DFT results

When Ni on Lu's site in LuY3O6 (C2) (site 2a at 0 0 0) is calculated with HSE06 (remark: further charges may be stable), the transition level above valence band (+3/0) is 0.66 eV, the transition level below conduction band (+3/0) is 4.93 eV, the transition level above valence band (0/-1) is 1.29 eV, the transition level below conduction band (0/-1) is 4.30 eV, the transition level above valence band (-1/-2) is 4.39 eV and the transition level below conduction band (-1/-2) is 1.20 eV.